{"compound": "theta-Al2O3", "space_group": "C2/m", "system": "Mg_Al-Hf_Al complex, charge +1, spin 1/2, on the Al site with 6 O at a mean 1.93 Å and the Al site with 6 O at a mean 1.93 Å, about C1 symmetry, nucleus: Al with 4 O at 1.73 to 1.83 Å, 1.83 Å from the atom with the most spin", "method": "r²SCAN on HSE06 geometries", "remark": "HSE06, which gave the structure, may spread the hole too far", "²⁷Al quadrupolar coupling constant [MHz]": 8.51, "Voronoi spin population of the atom [electrons]": -0.005}
{"compound": "diamond (C)", "system": "C_i-As_C complex, charge +2, spin 1/2, about Cs symmetry, nucleus: C with 4 C at 1.35 to 1.55 Å, 2.3 Å from the atom with the most spin", "method": "r²SCAN on HSE06 geometries", "Voronoi spin population of the atom [electrons]": 0.025}